Computed values

Task: estimate the r2SCAN result for Mg3NSb (Pm-3m) (at 6 GPa).
Answer: cell volume per atom 15.4 Å³/atom